DFT results

| Crystal | Case | Method | Remark | Result |
|---|---|---|---|---|
| CF4 adsorbed on amorphous Al2O3 with 7.2 OH per nm² | coverage 0.90 per nm², intact | r²SCAN+rVV10 | one small patch, and a learned potential made the glass; the surface is metastable, as it has a lower form; a bond of the surface opens | deformation energy of the surface 0.00 eV; deformation energy of the adsorbate 0.01 eV; interaction energy of the deformed adsorbate and surface -0.42 eV; nonlocal dispersion term of the adsorption energy -0.22 eV; zero-point energy change on adsorption 0.02 eV; highest harmonic wavenumber of the adsorbate 1267 cm-1 |
| SiH₂Cl₂ adsorbed on monolayer WSe₂ (freestanding) | coverage 0.66 per nm², intact | r²SCAN+rVV10 | - | deformation energy of the surface 0.00 eV; deformation energy of the adsorbate 0.00 eV; interaction energy of the deformed adsorbate and surface -0.32 eV; nonlocal dispersion term of the adsorption energy -0.24 eV; zero-point energy change on adsorption 0.01 eV; highest harmonic wavenumber of the adsorbate 2276 cm-1 |
| O₂ on clean Si₀.₅Ge₀.₅(100), p(2×2) reconstruction with asymmetric (buckled) dimers | coverage 0.82 per nm², intact | r²SCAN+rVV10 | one random arrangement of the alloy; at best metastable, as a reacted form is lower in r2SCAN+rVV10 | deformation energy of the surface 0.47 eV; deformation energy of the adsorbate 1.70 eV; interaction energy of the deformed adsorbate and surface -4.54 eV; nonlocal dispersion term of the adsorption energy -0.11 eV; zero-point energy change on adsorption 0.05 eV; highest harmonic wavenumber of the adsorbate 860 cm-1 |
| SiH₂ adsorbed on the amorphous SiO₂ surface carrying 4.1 OH per square nanometre | coverage 0.69 per nm², intact | r²SCAN+rVV10 | one small patch, and a learned potential made the glass; the surface is metastable, as it has a lower form; at best metastable, as a reacted form is lower in r2SCAN+rVV10 | deformation energy of the surface 0.25 eV; deformation energy of the adsorbate 0.02 eV; interaction energy of the deformed adsorbate and surface -1.58 eV; nonlocal dispersion term of the adsorption energy -0.16 eV; zero-point energy change on adsorption 0.14 eV; highest harmonic wavenumber of the adsorbate 2084 cm-1 |
| AlMe2Cl adsorbed on hydroxylated β-Ga2O3(010), with 5.8 terminal OH and 5.8 bridging OH per nm² | coverage 0.73 per nm², intact | r²SCAN+rVV10 | - | deformation energy of the surface 0.77 eV; deformation energy of the adsorbate 0.64 eV; interaction energy of the deformed adsorbate and surface -3.45 eV; nonlocal dispersion term of the adsorption energy -0.37 eV |
| HCl on TiN(111) covered by a full layer of F at the positions the next N atoms would take | coverage 1.08 per nm², intact | r²SCAN+rVV10 | an idealized termination | deformation energy of the surface 0.01 eV; deformation energy of the adsorbate 0.00 eV; interaction energy of the deformed adsorbate and surface -0.16 eV; nonlocal dispersion term of the adsorption energy -0.10 eV; zero-point energy change on adsorption 0.03 eV; highest harmonic wavenumber of the adsorbate 2922 cm-1 |
| RuCp2 adsorbed on aminated monoclinic HfO2(001), with 3.8 bridging NH2 and 3.8 bridging OH per nm² | coverage 0.95 per nm², intact | r²SCAN+rVV10 | the surface is metastable, as it has a lower form | deformation energy of the surface 0.02 eV; deformation energy of the adsorbate 0.01 eV; interaction energy of the deformed adsorbate and surface -0.72 eV; nonlocal dispersion term of the adsorption energy -0.51 eV |
| Zr(NMe2)4 adsorbed on hydroxylated wurtzite ZnO(10-10), with 3.0 terminal OH, 3.0 bridging OH and 3.0 H2O per nm² | coverage 0.75 per nm², intact | r²SCAN+rVV10 | the gap nearly closes, so it's sensitive to the cell and method; at best metastable, as a reacted form is lower in r2SCAN+rVV10; a bond of the surface opens | deformation energy of the surface 0.77 eV; deformation energy of the adsorbate 0.63 eV; interaction energy of the deformed adsorbate and surface -2.84 eV; nonlocal dispersion term of the adsorption energy -0.84 eV |
| HfCl4 adsorbed on bare TiC(100) | coverage 0.82 per nm², intact | r²SCAN+rVV10 | - | deformation energy of the surface 0.45 eV; deformation energy of the adsorbate 2.56 eV; interaction energy of the deformed adsorbate and surface -5.85 eV; nonlocal dispersion term of the adsorption energy -0.69 eV; zero-point energy change on adsorption 0.04 eV; highest harmonic wavenumber of the adsorbate 328 cm-1 |
| TiF₄ adsorbed on the clean Cu(111) surface | coverage 1.14 per nm², intact | r²SCAN+rVV10 | - | deformation energy of the surface 0.00 eV; deformation energy of the adsorbate 0.04 eV; interaction energy of the deformed adsorbate and surface -0.43 eV; nonlocal dispersion term of the adsorption energy -0.25 eV; zero-point energy change on adsorption 0.00 eV; highest harmonic wavenumber of the adsorbate 784 cm-1 |
| HfCl4 adsorbed on Ru(0001), with a quarter layer of O in hcp hollows (2×2) | coverage 0.99 per nm², intact | r²SCAN+rVV10 | - | deformation energy of the surface 0.56 eV; deformation energy of the adsorbate 2.02 eV; interaction energy of the deformed adsorbate and surface -5.38 eV; nonlocal dispersion term of the adsorption energy -0.83 eV; zero-point energy change on adsorption 0.02 eV; highest harmonic wavenumber of the adsorbate 368 cm-1 |
| HfCp(NMe2)3 adsorbed on 4H-SiC(0001), with one OH on each top Si atom | coverage 1.02 per nm², intact | r²SCAN+rVV10 | an idealized termination | deformation energy of the surface 0.06 eV; deformation energy of the adsorbate 0.21 eV; interaction energy of the deformed adsorbate and surface -1.01 eV; nonlocal dispersion term of the adsorption energy -0.72 eV |
| adsorbed CH₂F₂ on the distorted bare c-TaN(100) surface | coverage 0.65 per nm², intact | r²SCAN+rVV10 | the thin slab distorts; the surface is metastable, as it has a lower form | deformation energy of the surface 0.02 eV; deformation energy of the adsorbate 0.02 eV; interaction energy of the deformed adsorbate and surface -0.66 eV; nonlocal dispersion term of the adsorption energy -0.26 eV; zero-point energy change on adsorption 0.04 eV; highest harmonic wavenumber of the adsorbate 3170 cm-1 |
| acetic acid adsorbed on bare InP(110) | coverage 0.68 per nm², intact | r²SCAN+rVV10 | - | deformation energy of the surface 0.08 eV; deformation energy of the adsorbate 0.11 eV; interaction energy of the deformed adsorbate and surface -1.33 eV; nonlocal dispersion term of the adsorption energy -0.23 eV |
| trifluoroacetylacetone (enol) adsorbed on Si(100)-(2×1), with one Cl on each dimer atom | coverage 0.85 per nm², intact | r²SCAN+rVV10 | - | deformation energy of the surface 0.00 eV; deformation energy of the adsorbate 0.01 eV; interaction energy of the deformed adsorbate and surface -0.39 eV; nonlocal dispersion term of the adsorption energy -0.28 eV |
| SiH₄ adsorbed on a bare MgO(100) slab | coverage 0.71 per nm², intact | r²SCAN+rVV10 | - | deformation energy of the surface 0.00 eV; deformation energy of the adsorbate 0.02 eV; interaction energy of the deformed adsorbate and surface -0.36 eV; nonlocal dispersion term of the adsorption energy -0.15 eV; zero-point energy change on adsorption 0.05 eV; highest harmonic wavenumber of the adsorbate 2233 cm-1 |